Calculated properties

1. CuLi<sub>5</sub>O<sub>4</sub> (100) surface (space group C2/m, no. 12), 4.5 Å thick: TM E<sub>vac</sub> − E<sub>CBM</sub> 4.41 eV